PBEsol predicts that TaCoCu₄ (space group F4̄3m) has a bulk modulus B0 of 209 GPa.